Simulation summary

compound & case & method & remark & ¹⁷O NMR quadrupolar coupling parameter C_Q [MHz] \\
\hline
am-InGaZnO$_4$ & O atom (bonded to 1 In and 3 Zn; 2.86 Å from the defect) at an O vacancy (charge +2; the missing O was bonded to 1 Ga and 2 Zn; nearest metals Zn at 1.9 Å, Ga at 2.1 Å, Zn at 2.6 Å, Zn at 2.8 Å and Zn at 3.3 Å) & HSE06 on r2SCAN geometries & such values missed their lab check; a learned potential made the glass; the sign means little, as η is near 1 & 2.11 \\